| compound | symmetry | functional | result |
|---|---|---|---|
| HgAs2S4 | C2, No. 5 | r2SCAN | formation energy per atom -0.16 eV/atom |
| NbV3O4 (niobium vanadium oxide) | P4mm, No. 99 | HSE06 | mean atomic volume 10.3 Å3/atom |